DFT results

C<sub>19</sub>H<sub>14</sub>O<sub>3</sub> [P-1] by r2SCAN+rVV10 -> hole mass 19° off the a-axis 2.4 m_0, hole effective mass at 7° from the b axis 4.7 m_0, out-of-plane hole effective mass (⊥ ab) 39 m_0
TlNpCl6 [P-31c] by r2SCAN+rVV10 -> ab-plane hole mass 2.1 m_0, m<sub>h</sub>* along c 1.6 m_0
Y<sub>4</sub>Ti<sub>3</sub>GeO<sub>14</sub> [R-3m] by DFT-r2SCAN -> ab-plane hole mass 1.1 m_0, m<sub>h</sub>* along c 2.1 m_0
AgIn<sub>3</sub>As<sub>2</sub>S<sub>2</sub> [P-4m2] by r2SCAN+rVV10 -> ab-plane hole mass 0.55 m_0, m<sub>h</sub>* along c 0.85 m_0
Nd(NH<sub>2</sub>SO<sub>3</sub>)<sub>3</sub>·2H<sub>2</sub>O [P-1] by r2SCAN+rVV10 -> b-axis hole effective mass 9.8 m_0, hole mass 19° off the a-axis 41 m_0
Rb<sub>2</sub>AcPuTe<sub>4</sub> [P2/m] by r2SCAN+rVV10 -> b-axis hole effective mass 1.9 m_0, hole mass 5° off the a-axis 7.1 m_0, hole effective mass m<sub>h</sub>* at 5° from the (001) normal 19 m_0
Y2MoTe3O12 [Pnma] by r2SCAN+rVV10 -> b-axis hole effective mass 1.5 m_0, m<sub>h</sub>* along c 6.3 m_0, m*<sub>h</sub>,a 14 m_0
Na3Tm3ZrS8 [R-3m] by DFT-r2SCAN -> ab-plane hole mass 0.60 m_0, m<sub>h</sub>* along c 6.5 m_0
Sc<sub>6</sub>UO<sub>12</sub> [R-3] by DFT-r2SCAN -> ab-plane hole mass 4.2 m_0, m<sub>h</sub>* along c 2.1 m_0
Li3MnV(P2O7)2 [P1] by r2SCAN+U -> hole mass 12° off the a-axis 3.9 m_0, m<sub>h</sub>* at 12° from [1−1−1] 18 m_0
LaWN3 [Pmc21] by DFT-r2SCAN -> m*<sub>h</sub>,a 0.56 m_0, b-axis hole effective mass 1.1 m_0, m<sub>h</sub>* along c 1.5 m_0
CaMnFeF<sub>6</sub> [P4<sub>2</sub>nm] by r2SCAN+U -> ab-plane hole mass 32 m_0, m<sub>h</sub>* along c 12 m_0
InCr(BO<sub>3</sub>)<sub>2</sub> [R-3] by r2SCAN+U -> ab-plane hole mass 4.1 m_0, m<sub>h</sub>* along c 2.6 m_0
CaHoCuSe<sub>2</sub>S [Cmcm] by DFT-r2SCAN -> m*<sub>h</sub>,a 0.84 m_0, m<sub>h</sub>* along c 0.88 m_0, b-axis hole effective mass 1.4 m_0
LiNp<sub>4</sub>O<sub>12</sub> [P-1] by DFT-r2SCAN -> m<sub>h</sub>* at 5° from [101] 20 m_0, m<sub>h</sub>* at 5° from [110] 20 m_0
Cs<sub>2</sub>CdH<sub>2</sub>Br<sub>6</sub> [C2/m] by r2SCAN+rVV10 -> b-axis hole effective mass 0.53 m_0, effective mass of holes at 6° to the c-axis 3.2 m_0, valence-band hole effective mass at an angle of 6° to the reciprocal axis a* 33 m_0
KLiNpCl<sub>5</sub> [C2/c] by r2SCAN+rVV10 -> effective mass of holes at 2° to the c-axis 3.7 m_0, valence-band hole effective mass at an angle of 2° to the reciprocal axis a* 50 m_0
K<sub>3</sub>AsO<sub>3</sub>Se [P2<sub>1</sub>/m] by DFT-r2SCAN -> b-axis hole effective mass 4.4 m_0, effective mass of holes at 13° to the c-axis 21 m_0, valence-band hole effective mass at an angle of 13° to the reciprocal axis a* 47 m_0
CsHIBr [Pm] by r2SCAN+rVV10 -> effective mass of holes in the [101] direction 0.30 m_0, b-axis hole effective mass 12 m_0, m<sub>h</sub>* at 5° from [10−1] 32 m_0
NaDySiO4 [Pnma] by DFT-r2SCAN -> b-axis hole effective mass 1.5 m_0, m<sub>h</sub>* along c 3.8 m_0
Ag<sub>3</sub>SbSe<sub>3</sub> [P2<sub>1</sub>/c] by DFT-r2SCAN -> m<sub>h</sub>* at 13° from [10−1] 0.79 m_0, b-axis hole effective mass 1.1 m_0, m<sub>h</sub>* at 7° from [101] 1.7 m_0
C<sub>12</sub>H<sub>14</sub>N<sub>2</sub>O<sub>6</sub>P<sub>2</sub>Zn [P-1] by r2SCAN+rVV10 -> hole mass 12° off the a-axis 2.8 m_0, effective mass of holes at 13° to the c-axis 5.8 m_0
Cu<sub>3</sub>NbSe<sub>2</sub>S<sub>2</sub> [Cmm2] by DFT-r2SCAN -> m*<sub>h</sub>,a 0.85 m_0, b-axis hole effective mass 0.91 m_0, m<sub>h</sub>* along c 0.95 m_0
TlYBeF<sub>6</sub> [P2<sub>1</sub>/m] by DFT-r2SCAN -> hole mass 2° off the a-axis 2.0 m_0, b-axis hole effective mass 2.5 m_0, hole effective mass m<sub>h</sub>* at 2° from the (001) normal 30 m_0